First-principles data

compound	symmetry	case	theory	remark	surface energy [J/m^2]
Cs4CuAu3Ge4S16(011)	Cmmm	-	r2SCAN	may be polar	0.27
Be4SiN4(10-1)	P2/m	-	r2SCAN	-	0.59
iron(III) titanate(010)	Cmcm	-	r2SCAN	-	0.93
Li6Nb4Mn5H30	I-4	(101) surface, no spin	r2SCAN	-	1.00
wurtzite-derived Mg2SbN3(001)	-	-	r2SCAN	may be polar	1.68
GaSnSb(10-13)	P63/mmc	-	r2SCAN+rVV10	-	0.70
LiCo2MoN4(112)	I-42m	-	r2SCAN	-	1.31
FeNi2	Cmmm	(100) surface	r2SCAN	-	2.46
ZrNbMn4(01-12)	R3m	-	r2SCAN+rVV10	-	2.40
Ge3N4	P31c	(10-12) surface	r2SCAN	-	2.17
Sc4As3	I4/mmm	(112) surface	r2SCAN+rVV10	-	1.04
wurtzite cuprous hydride(10-10)	-	-	r2SCAN	-	0.55
Ca2NbMoO6(11-2)	P21/c	-	r2SCAN	-	1.44
Cd3NiCr8S16(021)	Cc	-	r2SCAN	may be polar	0.99
YBiO4(110)	P2/c	-	r2SCAN	-	1.02
FeCoAl2(103)	Imma	-	r2SCAN	-	2.28